DFT results

Mg3Te4 (No. 166); r²SCAN+rVV10; energy of formation -0.67 eV/atom
AcW4Mo2N9 (Amm2); r2SCAN; energy of formation -0.79 eV/atom